First-principles data

1. orthorhombic HfZr<sub>2</sub>NiRh<sub>2</sub>Al<sub>3</sub> in Amm2: r2SCAN meta-GGA formation energy -0.84 eV atom⁻¹
2. triclinic C<sub>3</sub>H<sub>10</sub>CaCl<sub>2</sub>N<sub>2</sub>O<sub>4</sub> in P-1: r2SCAN+rVV10 B<sub>0</sub> 21 GPa